Formula, Space group, Case, Functional, Remark, Surface energy [J/m2]
Cl6 K2 Pu1(001), "C2/m, #12", film thickness 12.0 Å, HISS, doubtful: it includes the strain energy of another functional's geometry, 0.1
Nb1 V4 W5(110), "P4/mmm, #123", film thickness 6.5 Å, r2SCAN+SOC, doubtful: it includes the strain energy of another functional's geometry, 3.1
Ag1 As1 Pb1 S3(001), "P21/c, #14", film thickness 7.2 Å, DFT-HSE06, -, 0.2
Cr3Fe3GeAs2, P-62m, "(10-10) surface, 10.2 Å film", DFT-HSE06, doubtful: it includes the strain energy of another functional's geometry, 0.6
Mg2 P1 Ru2(100), "P4/mbm, #127", film thickness 12.0 Å, DFT-r2SCAN, -, 1.9
N4 Ta1 W3(11-20), "P-6m2, #187", film thickness 7.2 Å, DFT-r2SCAN, -, 2.1
Te4 V1 Zr2(110), "C2/m, #12", film thickness 11.2 Å, PET-OMat-S (machine-learned potential), -, 0.6
Ag2 Pd1 Sn1(11-20), "P-6m2, #187", film thickness 4.5 Å, DFT-r2SCAN, -, 0.8
Al4 Cu2 Ti1(11-20), "R3m, #160", film thickness 4.2 Å, EAM (force field), -, 1.3
In2 Ti1(100), "Cmmm, #65", film thickness 8.5 Å, MACE-MPA-0 (machine-learned potential), -, 0.8
F6 Ra1 W1(11-20), "R-3m, #166", film thickness 11.4 Å, DFT-PBEsol, -, 0.2
Mg1 Sc2 Sn2(100), "P4/mbm, #127", film thickness 3.7 Å, PET-MAD-S 1.6 (machine-learned potential), -, 1.2
Nb3 Ta2 Zr1(110), "P4/mmm, #123", film thickness 7.0 Å, DFT-PBEsol, -, 2.2
C1 Ge6 Si1(010), "Cm, #8", film thickness 7.5 Å, DFT-PBEsol, -, 0.8
Ni4 W1(101), "I4/m, #87", film thickness 6.0 Å, DFT-HSE06, doubtful: it includes the strain energy of another functional's geometry, 3.1
As1 In2 Pd3(100), "Cmc21, #36", film thickness 11.6 Å, DFT-r2SCAN, doubtful: it includes the strain energy of another functional's geometry, 1.1
Sc2Ni6Si, P-3m1, "(0001) surface, 15.9 Å film", DFT-HSE06, doubtful: it includes the strain energy of another functional's geometry, 1.5
B1 Ca3 Ir2(100), "C2/c, #15", film thickness 9.0 Å, MACE-MPA-0 (machine-learned potential), -, 0.9
Al1 Pt2 Y1(10-10), "P63/mmc, #194", film thickness 11.2 Å, DFT (LDA), doubtful: it includes the strain energy of another functional's geometry, 2.3
Mo1 Nb3 W2(110), "P4mm, #99", film thickness 6.8 Å, HSE12+SOC, doubtful: it includes the strain energy of another functional's geometry, 3.2
Y5Ir4Ni, P4/mmm, "(101) surface, 9.8 Å film", BEEF-vdW, doubtful: it includes the strain energy of another functional's geometry, 1.9
Au1 Cu1 Ni3 Sn2(010), "Cm, #8", film thickness 5.9 Å, DFT-r2SCAN, -, 1.2
Hg2 Mg1 Te5 Zn2(100), "Imm2, #44", film thickness 4.4 Å, DFT-PBEsol, -, 0.2
Cd3 Mg2 Se2 Te3(100), "Imm2, #44", film thickness 6.7 Å, HISS, doubtful: it includes the strain energy of another functional's geometry, 0.4